* gallium phosphide (GaP), substitutional N on the P site paired with a Ga vacancy defect, charge -1, spin 1, about C3v symmetry, nucleus: N with 3 Ga at 1.91 Å, part of the defect, 4.12 Å from the atom with the most spin: HSE ¹⁴N Fermi contact hyperfine constant -0.39 MHz, ¹⁴N anisotropic hyperfine constant b (A∥ = a + 2b) -0.01 MHz, ¹⁴N quadrupole coupling constant e²qQ/h -3.39 MHz, asymmetry parameter η 0.00, integrated spin magnetization in the atom's Voronoi volume 0.004 electrons, PAW-sphere p spin population of the atom 0.002 electrons
* aluminum nitride (AlN), substitutional Hf on the Al site paired with substitutional Ti on the Al site, charge -1, spin 3/2, about C1 symmetry, nucleus: N with 2 Al at 1.80 to 1.82 Å, 1 Hf at 2.02 Å and 1 Ti at 2.07 Å, 2.07 Å from the atom with the most spin: PBEsol on HSE06 geometries (remark: the ground state is unsure) ¹⁴N Fermi contact hyperfine constant -1.35 MHz, ¹⁴N anisotropic hyperfine constant b (A∥ = a + 2b) -0.72 MHz, ¹⁴N quadrupole coupling constant e²qQ/h -0.72 MHz, integrated spin magnetization in the atom's Voronoi volume 0.109 electrons